Computed values

Compound	Space group	Case	Method	Remark	Result
β-Si3N4	P63/m	O on N's site next to interstitial O, charge 0, spin 1/2, on the N site with 3 Si at a mean 1.73 Å, about Cs symmetry	HSE06 hybrid DFT	-	N↑ − N↓ summed over all N atoms 0.36 electrons; N↑ − N↓ summed over all O atoms 0.65 electrons; N↑ − N↓ summed over all Si atoms -0.01 electrons
zincite (ZnO)	-	N_O–N_O pair, charge -1, spin 1/2, about Cs symmetry	r²SCAN on HSE06 geometries	-	N↑ − N↓ summed over all N atoms 0.72 electrons; N↑ − N↓ summed over all O atoms 0.11 electrons; N↑ − N↓ summed over all Zn atoms 0.17 electrons
Si2N2O	Cmc21	O on N's site, charge 0, spin 1/2, about C1 symmetry	HSE06 hybrid DFT	this charge is never the stable one	N↑ − N↓ summed over all N atoms 0.21 electrons; N↑ − N↓ summed over all O atoms 0.14 electrons; N↑ − N↓ summed over all Si atoms 0.65 electrons
diamond cubic Si	-	Oᵢ–Nᵢ pair, charge 0, spin 1/2, about Cs symmetry	HSE06 hybrid DFT	this charge is never the stable one	N↑ − N↓ summed over all N atoms 0.02 electrons; N↑ − N↓ summed over all O atoms 0.01 electrons; N↑ − N↓ summed over all Si atoms 0.97 electrons